Computed values

At the r²SCAN+rVV10 level, Cu2AgSn3Sb3 (R3, rhombohedral) (remark: doubtful) shows a K_0 of 27 GPa.